Computed values

dissociation of adsorbed Al(N(CH3)2)3Cl into adsorbed Al(N(CH3)2)2Cl and adsorbed N(CH3)2 on Al-terminated D0₂₃-ZrAl3(110) by rev-vdW-DF2 (remark: this method puts whole depositions too far uphill) -> surface reaction energy ΔE, each adsorbate in its own cell -1.22 eV
monoclinic hafnium oxide, (La_Hf + W_Hf) complex, charge 0, spin 1/2, about C1 symmetry, nucleus: W with 7 O at 1.92 to 2.23 Å, part of the defect and with the most spin by HSE06 -> Voronoi spin population of the atom 0.744 electrons, s-orbital spin population in the atom's PAW sphere 0.040 electrons, p-projected spin magnetization within the atom's PAW sphere 0.003 electrons, N_d↑ − N_d↓ in the atom's PAW sphere 0.726 electrons, f-projected spin magnetization within the atom's PAW sphere 0.001 electrons
W substitutionals on Ti sites at the (131) TB in C54 TiSi2, areal solute density 1.37 atoms/nm², lattice parameters ordered a < b < c by PBEsol (remark: not checked against measurements; the solute's site lies off the boundary plane) -> ΔE_seg, most stable site, referenced to the like site in bulk TiSi2 (negative for binding) 0.10 eV
amorphous multicomponent oxide with In, Ga and Zn cations in a mole ratio of 1:3:6, Ga atom (bonded to 4 O at 1.83 to 1.87 Å) (the higher in coupling of 2 such), no defects, quench #7 by LAK on r²SCAN geometries (remark: such values missed their lab check; a learned potential made the glass) -> ⁷¹Ga quadrupolar coupling constant C_Q 10.7 MHz
hydroxylated α-cristobalite SiO2(101) (single silanols, 4.9 OH/nm²), reaction O-BMe2* + NH3 → O-BMe(NH2)* + CH4 (co-reactant's ligand exchange; following O-H* + BMe3 → O-BMe2* + CH4; the grafted B is bonded to one O of the surface), 1.63 nm² supercell by transition-state theory on rev-vdW-DF2//r²SCAN+rVV10 (remark: r2SCAN+rVV10 missed its lab check on barriers) -> base-10 log of the elementary-step rate constant, in s⁻¹, from the adsorbed initial state at 300 °C -0.5, base-10 log of the elementary-step rate constant, in s⁻¹, from the adsorbed initial state at 400 °C 1.3
wurtzite gallium nitride, (Li_Ga + Sc_Ga) complex, total spin moment of 1 μB in the -1 charge state and 0 μB in the -2 charge state by HSE06 (remark: such values missed their lab check) -> emission FWHM at 0 K for electron capture in charge state -1 0.47 eV, emission FWHM at 0 K for hole capture in charge state -2 0.33 eV
Ga solute at the Σ9(114)[1-10] STGB in bcc Mo, preferred segregation site, areal solute density 1/0.84 nm⁻² by r2SCAN -> minimum Ga-Mo distance from the solute 2.58 Å, Bader partial charge of the Ga impurity atom -0.51 e, V_Voronoi of the Ga solute 14.8 Å³
amorphous multicomponent oxide with In, Ga and Zn cations in a mole ratio of 4:2:3, O atom (bonded to 2 In, 1 Ga and 1 Zn; 2.67 Å from the defect) at an O vacancy holding two H (charge 0; as two H on metals; the missing O was bonded to 1 In, 1 Ga and 2 Zn; nearest metals Ga at 1.6 Å, Zn at 1.9 Å, In at 2.5 Å, Zn at 2.7 Å and Zn at 3.4 Å) by r2SCAN (remark: not checked against measurements; a learned potential made the glass; with the core hole its sign may differ) -> initial-state O 1s core-level shift (CLS) from the mean O binding energy in the defect-free film 0.09 eV, O 1s binding energy shift in the initial-state approximation, relative to the same atom without the defect -0.10 eV
the reaction CH3CH(CH3)NCHCHNC(CH3)CH3* + O* → CH3CH(CH3)NCHCNC(CH3)CH3* + OH* on Ni(111) by harmonic transition-state theory on optB88-vdW//rev-vdW-DF2 (remark: the same calculation in rev-vdW-DF2 missed its lab check on barriers) -> log10 k_fwd (s⁻¹ per site, unit coverages) at 200 °C 3.6, log10 k_fwd (s⁻¹ per site, unit coverages) at 300 °C 5.3, log10 k_fwd (s⁻¹ per site, unit coverages) at 400 °C 6.6, log10(k_rev/s⁻¹) at 300 °C, per site at unit coverages 4.7
amorphous oxide of In and Ga in the atomic ratio 1:5, Ga atom (bonded to 5 O; 3.79 Å from the defect) at an O vacancy (charge +2; the missing O was bonded to 1 In and 2 Ga; nearest metals Ga at 1.9 Å, In at 2.2 Å, Ga at 2.3 Å, Ga at 3.2 Å and Ga at 3.3 Å) by r2SCAN (remark: not checked against measurements; a learned potential made the glass; without the cell's charged background, about 0.2 eV higher per unit of positive charge; with the core hole its sign may differ) -> initial-state Ga 1s core-level shift (CLS) from the mean Ga binding energy in the defect-free film -0.28 eV, Ga 1s binding energy shift in the initial-state approximation, relative to the same atom without the defect -0.04 eV
β-ZrF4(100) with one added ZrF4 unit, reaction Zr* + F* + CF3COOH(g) → Zr(CF3COO)* + HF(g) at the added Zr atom (originally bonded to 6 F), 1.54 nm² surface cell by r²SCAN+rVV10 (remark: not checked against measurements) -> energy change on ligand uptake -0.44 eV
lattice diffusion of Ta in Cu by RPBE (remark: the same calculation in r2SCAN missed its lab check) -> vacancy-mediated migration barrier of substitutional Ta on Cu sites, as an Ta–vacancy pair 0.79 eV
zinc-blende SiGe in F-43m, cubic, interstitial vanadium atom, an ordered alloy, charge 0, spin 1/2, about C3v symmetry, nucleus: Ge with 4 Si at 2.40 to 2.48 Å and 1 V at 2.78 Å, 2.78 Å from the atom with the most spin, mean of 3 alike by DD-PBE0 on HSE06 geometries (remark: the ground state is unsure; the isotropic part lacks core polarization) -> ⁷³Ge isotropic HF parameter a -0.68 MHz, anisotropic ⁷³Ge hyperfine coupling constant b (A∥ = a + 2b) -2.94 MHz
amorphous oxide of In and Zn in the atomic ratio 1:3, O atom (bonded to 2 In and 2 Zn at 1.96 to 2.21 Å), no defects, quench #5 by r²SCAN with semicore states (remark: such values missed their lab check; a learned potential made the glass) -> nuclear quadrupole coupling constant C_Q of ¹⁷O -2.10 MHz
SiC in F-43m, Nb on Si's site at the C core of the Lomer edge dislocation, Burgers vector 1/2⟨110⟩, line along ⟨110⟩, glide plane (001), core structure: 5/7 ring, one defect per 12.3 Å of line by r2SCAN (remark: the crystal between the cell's cores is strongly sheared) -> d_NN(Nb) at the dislocation core, q = +1 2.05 Å, Löwdin atomic charge of Nb at the dislocation core (defect charge state +1) 1.28 e, distance of the lowest-energy site from the dislocation core centre, charge state +1 3.0 Å, excess Voronoi cell volume in the defect-free core at its preferred segregation site (charge state +1) 19.8 %
rock-salt AlN co-doped with 4.17 at.% Ga and 4.17 at.% Lu (cation basis), unstressed, disorder represented by a single Al44Ga2Lu2N48 quasirandom cell by LDA (remark: not checked against measurements) -> unit-cell dimension a 4.058 Å
O vacancy near the amorphous La2O3/amorphous SiO2 interface, depth in a-SiO2 = 0.3 Å, relative to interface 1 by r2SCAN (remark: one site in one model; the same calculation in HSE06 missed its lab check) -> thermodynamic transition level ε(+2/0) relative to the valence band maximum of amorphous La2O3 1.79 eV
BCl3 adsorbed on GaAs(100)-(2×2), ending in As-S pairs, coverage 0.78 per nm², intact by HSE06-D3//r²SCAN+rVV10 (remark: not checked against measurements) -> adsorption energy E_ads (negative = exothermic) -0.84 eV
surface-hydroxylated anatase TiO2(001) (4.7 OH_t/nm²), O atom (bonded to Mo, and to Ti of the surface) of intact adsorbed MoO2Cl2, surface coverage 0.78 nm⁻² by r²SCAN+rVV10 (remark: the real surface's full reconstruction is left out) -> d(O–Mo) 1.75 Å, d(O–Ti_surf) 2.19 Å, height above the topmost non-hydrogen atom of the adsorbate-free surface 0.5 Å
wurtzite-structure AlN containing 8.33 at.% magnesium and 8.33 at.% silicon relative to total cations, uniform switching path through layered-hexagonal, (0001) film, ε_biax = +3%, one quasirandom Al40Mg4Si4N48 cell by LDA (remark: the same calculation in r2SCAN+rVV10 missed its lab check; real films switch at far lower fields) -> intrinsic coercive field for forward switching, from the steepest slope of the energy path 21.2 MV/cm, intrinsic switching field from the maximum slope of the energy path, backward 21.1 MV/cm
amorphous oxide of In and Zn in the atomic ratio 2:1, O atom (neighbours In at 2.13 Å (which has 6 O), In at 2.13 Å (4 O), In at 2.17 Å (5 O), In at 2.39 Å (6 O); 2.36 Å from the defect) at an O vacancy (charge 0; the missing O was bonded to 3 In; nearest metals In at 1.6 Å, In at 2.0 Å, In at 2.1 Å, Zn at 3.6 Å and Zn at 3.6 Å) by r²SCAN ΔSCF (remark: not checked against measurements; a learned potential made the glass) -> oxygen 1s core-level binding energy minus its mean value in the film without defects 0.05 eV
hafnium silicate (HfSiO4) in I41/amd, tetragonal, (Al_Si + N_O) complex, charge +1, spin 1/2, about C1 symmetry, nucleus: N with 1 O at 1.43 Å, 1 Al at 1.94 Å and 1 Hf at 2.15 Å, part of the defect and with the most spin by HSE06 (remark: this charge is never the stable one) -> p-projected spin magnetization within the atom's PAW sphere 0.565 electrons
SiO2/GaN(1-100) stack, N vacancy (charge +1; 0.6 Å into the GaN from the interface; nearest its centre are O at 0.1 Å, Si at 1.8 Å and Ga at 2.1 Å) in a stack by PBEsol on HSE06 geometries (remark: atoms' shifts narrowly missed their lab check; one small model of the interface; atoms move off their sites) -> defect-induced O 1s BE shift in the initial-state approximation (one atom, 0.1 Å from the defect center) 2.93 eV, defect-induced Si 2p BE shift in the initial-state approximation (one atom, 1.8 Å from the defect center) 1.33 eV, defect-induced Ga 2p core-level binding energy shift (initial-state approximation, mean of 2 atoms at 2.1 Å from the defect centre, lower-valued of 2 groups there) 0.85 eV, initial-state Ga 2p core-electron binding energy shift (ΔCEBE) induced by the defect on one atom lying 2.1 Å from its centre, the higher in value of 2 classes at that radius 0.92 eV, defect-induced O 1s BE shift without final-state effects (one atom 2.7 Å from the defect center, lower signed value of the 2 site types there) 0.93 eV, initial-state O 1s core-electron binding energy shift (ΔCEBE) induced by the defect on one atom lying 2.7 Å from its centre, the higher in value of 2 classes at that radius 1.01 eV
Sb substituting for one Al atom in the outermost atomic layer of Al-terminated NiAl(100) by rev-vdW-DF2 (remark: run without spin, though it may be magnetic; metastable, as the impurity lies lower away from the site) -> h_Sb above the clean-surface top atomic plane 0.52 Å, off-centre displacement of the antimony atom 0.52 Å, r(Sb–nearest Ni) 2.74 Å, r(Sb–nearest Al) 2.99 Å, net Bader charge of Sb -0.19 e, Δr_max (host atoms) 0.07 Å